HSE06@PBE run on WSe3 (P4/ncc, tetragonal), ε_biax = -1% in the (001) plane finished: theoretical minimum direct band gap = 0.792 eV